Computed values

Calculations on WInO4 (Cmmm) (+3% biaxial strain in the (001) plane, other dimensions held) with hybrid DFT (HSE06) (remark: doubtful: the k-mesh, or the interpolation on it, may be too coarse) yield a density of states within about 0.2 eV of the Fermi level of 0.094 states/eV per atom.
With optB86b-vdW, we obtain for Ba2CuAuO4 (barium copper gold oxide) (P4/mmm, No. 123) a density of states within about 0.2 eV of the Fermi level of 0.762 states/eV per atom and a largest spin moment on one atom of 0.000 μB.
Calculations on the Cu-Sn compound Cu2Sn3 (P-3m1, No. 164) with DFT (r2SCAN) yield a density of states within about 0.2 eV of the Fermi level of 0.381 states/eV per atom, a Drude plasma energy (mean over directions) of 8.712 eV, a Drude plasma energy (in the basal plane) of 8.031 eV, a Drude plasma energy (along c) of 9.934 eV, a resistivity times mean free path, ρλ (mean over directions) of 8.272 10⁻¹⁶ Ω m² and a resistivity times mean free path, ρλ (in the basal plane) of 9.575 10⁻¹⁶ Ω m².
With hybrid DFT (HSE06), we obtain for delafossite PdCoO2 (R-3m, No. 166) a density of states within about 0.2 eV of the Fermi level of 0.079 states/eV per atom.